Calculations on tetragonal Pr2O2Te in #139 with HSE06 hybrid DFT (remark: 4f levels left out) yield a calculated direct gap E_g^dir of 2.99 eV.